DFT results

| Formula | Symmetry | System | Theory | Result | measured |
|---|---|---|---|---|---|
| Au2CdPbS3Te | Cm | on the lattice of Ag2CdPbS3Te | HSE06 | calculated band-gap energy 0.0 eV | - |
| LaNi4Sb2 | R-3m | - | PBEsol | D$_{calc}$ 8.552 g/cm3; average nearest-neighbor distance 2.586 Å; lattice constant a 4.183 Å; c lattice constant 23.73 Å; ⟨d⟩ from the La site to its 14 NNs 3.395 Å | - |
| SrSiO3 | Pm-3m | -0.5% biaxial strain in the (001) plane | HSE06+BSE | refractive index at 589 nm including excitonic effects 1.978 | unstrained SrSiO3 (monoclinic): refractive index = 1.599 (at 589 nm, smaller of two listed indices) |
| AgAu intermetallic | Pmma | - | LDA | E$_{form}$ -0.1 eV/atom | Ag0.5Au0.5 (alloy, Fm-3m): formation enthalpy = -0.95 kcal/mol (solid solution) |